DFT results

compound, case, theory, remark, initial-state O 1s binding-energy shift (relative to its element's mean in the defect-free film) [eV], initial-state O 1s binding-energy shift (relative to the same atom without the defect) [eV]
"In-Ga-Zn oxide (amorphous, 1:3:2 metal atomic ratio)", "O atom (bonded to 2 In and 2 Ga; 2.97 Å from the defect) (the lower in shift of 2 such) at interstitial H (charge -1; as a hydroxyl; nearest metals Zn at 2.7 Å, Ga at 2.7 Å, Ga at 2.9 Å, In at 2.9 Å and Ga at 3.2 Å)", r2SCAN meta-GGA, "not checked against measurements; a learned potential made the glass; metals trap two of the electrons, and in HSE06 such forms are almost never as stable as charge +1; without the cell's charged background, about 0.2 eV higher per unit of positive charge; with the core hole its sign may differ", 0.44, -0.03
a-GaZnO (Ga:Zn = 2:1), "O atom (bonded to 2 Ga and 1 Zn; 2.86 Å from the defect) at an O vacancy (charge +2; the missing O was bonded to 2 Ga and 1 Zn; nearest metals Zn at 2.2 Å, Ga at 2.9 Å, Ga at 3.4 Å, Ga at 3.4 Å and Zn at 3.4 Å)", r2SCAN meta-GGA, "not checked against measurements; a learned potential made the glass; includes a lasting rearrangement of the glass; without the cell's charged background, about 0.2 eV higher per unit of positive charge; with the core hole its sign may differ", -0.18, -0.46
amorphous Ga-Zn oxide (Ga:Zn = 5:1), "O atom (bonded to 1 Ga and 2 Zn; 3.55 Å from the defect) at an O vacancy (charge 0; the missing O was bonded to 3 Ga; nearest metals Ga at 1.5 Å, Ga at 1.6 Å, Ga at 2.3 Å, Ga at 3.4 Å and Ga at 3.4 Å)", r2SCAN meta-GGA, not checked against measurements; a learned potential made the glass; with the core hole its sign may differ, -0.32, 0.04
a-InGaO (In:Ga = 1:2), "O atom (neighbours Ga at 1.88 Å (which has 4 O), Ga at 1.92 Å (3 O), Ga at 2.01 Å (5 O); 2.69 Å from the defect) at an O vacancy holding one H (charge -1; as H on metal; the missing O was bonded to 2 In and 1 Ga; nearest metals In at 1.9 Å, In at 1.9 Å, Ga at 1.9 Å, In at 3.3 Å and Ga at 3.5 Å)", r2SCAN meta-GGA, "not checked against measurements; a learned potential made the glass; metals trap two of the electrons, and in HSE06 such forms are almost never as stable as charge +1; without the cell's charged background, about 0.2 eV higher per unit of positive charge; with the core hole its sign may differ", 0.21, -0.55
amorphous In-Ga oxide (In:Ga = 1:5), "O atom (bonded to 3 Ga; 3.54 Å from the defect) at an O vacancy (charge +2; the missing O was bonded to 1 In and 2 Ga; nearest metals Ga at 1.7 Å, Ga at 2.3 Å, In at 2.5 Å, Ga at 3.0 Å and Ga at 3.2 Å)", r2SCAN meta-GGA, "not checked against measurements; a learned potential made the glass; without the cell's charged background, about 0.2 eV higher per unit of positive charge; with the core hole its sign may differ", 0.46, 0.01
amorphous InGaZnO4 of low density (5.24 g/cm³), "O atom (neighbours Zn at 1.95 Å (which has 4 O), Zn at 1.95 Å (4 O), In at 2.14 Å (6 O), In at 2.29 Å (4 O); 3.68 Å from the defect) at an O vacancy holding one H (charge -1; as H on metal; the missing O was bonded to 2 In and 1 Zn; nearest metals In at 1.5 Å, In at 1.8 Å, Zn at 2.1 Å, Ga at 3.3 Å and Zn at 3.5 Å)", r2SCAN meta-GGA, "not checked against measurements; a learned potential made the glass; it may ionize in a larger cell; metals trap two of the electrons, and in HSE06 such forms are almost never as stable as charge +1; without the cell's charged background, about 0.2 eV higher per unit of positive charge; with the core hole its sign may differ", 0.30, -0.26
a-InZnO (In:Zn = 2:1), "O atom (neighbours Zn at 1.99 Å (which has 4 O), In at 2.09 Å (6 O), In at 2.11 Å (4 O), In at 2.22 Å (6 O); 3.51 Å from the defect) at an O vacancy (charge 0; the missing O was bonded to 3 In; nearest metals In at 1.7 Å, In at 2.1 Å, In at 3.4 Å, In at 3.6 Å and In at 3.8 Å)", r2SCAN meta-GGA, not checked against measurements; a learned potential made the glass; it may ionize in a larger cell; with the core hole its sign may differ, -0.25, -0.32
a-InGaO (In:Ga = 2:1), "O atom (bonded to 2 In and 1 Ga; 2.99 Å from the defect) at an O vacancy holding one H (charge +1; as H on metal; the missing O was bonded to 2 In and 1 Ga; nearest metals In at 1.9 Å, Ga at 2.0 Å, In at 2.5 Å, In at 3.4 Å and In at 3.4 Å)", r2SCAN meta-GGA, "not checked against measurements; a learned potential made the glass; without the cell's charged background, about 0.2 eV higher per unit of positive charge; with the core hole its sign may differ", 0.49, 0.05
"In-Ga-Zn oxide (amorphous, 2:3:1 metal atomic ratio)", "O atom (neighbours Ga at 1.87 Å (which has 4 O), Zn at 2.03 Å (4 O), In at 2.19 Å (4 O); 2.61 Å from the defect) at interstitial H (charge -1; as H on metal; nearest metals Ga at 1.6 Å, In at 1.9 Å, Ga at 2.9 Å, In at 3.3 Å and Ga at 3.4 Å)", r2SCAN meta-GGA, "not checked against measurements; a learned potential made the glass; usually not the lowest form at this charge; includes a lasting rearrangement of the glass; without the cell's charged background, about 0.2 eV higher per unit of positive charge; with the core hole its sign may differ", -0.21, 0.80
glassy Ga2O3, "O atom (bonded to 3 Ga; 2.64 Å from the defect) at an O vacancy with one H 3.0 Å away (charge -1; as H on metal; the missing O was bonded to 3 Ga; the metals nearest to the vacant site are Ga at 1.0 Å, Ga at 1.8 Å, Ga at 2.5 Å, Ga at 3.0 Å and Ga at 3.2 Å)", r2SCAN meta-GGA, "not checked against measurements; a learned potential made the glass; metals trap two of the electrons; includes a lasting rearrangement of the glass; without the cell's charged background, about 0.2 eV higher per unit of positive charge; with the core hole its sign may differ", -0.40, -0.77
"In-Ga-Zn oxide (amorphous, 3:2:1 metal atomic ratio)", "O atom (bonded to 1 In, 1 Ga and 1 Zn; to 1 In, 1 Ga and 2 Zn without the defect; 3.68 Å from the defect) at interstitial H (charge +1; as a hydroxyl; nearest metals Ga at 2.5 Å, In at 2.6 Å, Ga at 2.6 Å, In at 2.7 Å and In at 2.8 Å)", r2SCAN meta-GGA, "not checked against measurements; a learned potential made the glass; without the cell's charged background, about 0.2 eV higher per unit of positive charge; with the core hole its sign may differ", -0.18, -0.04
a-InGaO (In:Ga = 1:1), "O atom (bonded to 3 In and 1 Ga; 3.07 Å from the defect) at an O vacancy (charge +2; the missing O was bonded to 3 In and 1 Ga; nearest metals In at 2.0 Å, In at 2.1 Å, Ga at 2.3 Å, In at 2.5 Å and Ga at 3.3 Å)", r2SCAN meta-GGA, "not checked against measurements; a learned potential made the glass; without the cell's charged background, about 0.2 eV higher per unit of positive charge; with the core hole its sign may differ", 0.31, 0.07